Simulation summary

Al-site Hg (site 1 of 3) in ordered Mg₀.₅Zn₁.₅LaAl₂ in C222 (1 in 12) was studied in PBEsol, where its substitutional energy equals 0.17 eV.
A neutral native Ge interstitial in SrRuGe₃ in P6₃/mmc (30-atom cell, from the pure elements) was studied in PET-OMAD-S (machine-learned potential), where its formation energy equals 2.78 eV.
the ordered AlP₀.₂₅As₀.₂₅Sb₀.₅ (010) surface in Cm (8.3 Å film) was studied in r2SCAN, where its E_vac − E_CBM equals 4.14 eV.
the Ba₂PdSe (11-20) surface in R-3m (4.6 Å film) was studied in HSE06, where its theoretical E_gap equals 1.49 eV.
Within r2SCAN, the Au₆CuIn₂ (001) surface in P4₂/mnm (4.0 Å film) is found to have an average distance from each atom to its closest neighbor of 2.667 angstrom, a height difference between the highest and lowest nuclei in the film of 3.350 angstrom and a shortest interatomic distance d_min of 2.574 angstrom.
Within r2SCAN, Sr-site Ca in ordered Sr₂Sb₀.₅As₀.₅ in P4/mmm (1 in 16) is found to have a substitutional energy of 0.10 eV.
Pd₅Al₂ in C2/c was studied in EAM (force field), where its compression modulus equals 141 GPa.
A neutral Pt-on-Al antisite (11-fold site) in Pt₂Al₃ in P-3m1 (45-atom cell) was studied in vdW-DF2, where its DOS near E_F (about ±0.4 eV) equals 0.249 states/eV per atom.
A neutral Mg-on-Ca antisite in Ca₃Mg₂Au₃ in P6₃/mcm (32-atom cell) was studied in PBEsol, where its DOS near E_F (about ±0.4 eV) equals 0.526 states/eV per atom.
Within PBEsol, ordered CdSnSe₀.₂₅S₁.₂₅Te₀.₅ in I4mm is found to have a DOS near E_F (about ±0.4 eV) of 0.184 states/eV per atom.
Within BLYP, a neutral La-on-Sr antisite in SrLaSi3 in Cmcm (30-atom cell) is found to have a DOS near E_F (about ±0.4 eV) of 0.576 states/eV per atom.
F substituting for O (3-fold site) in SrCu2O3 in Cmmm (5.56% F) was studied in vdW-DF-cx, where its DOS near E_F (about ±0.4 eV) equals 0.321 states/eV per atom.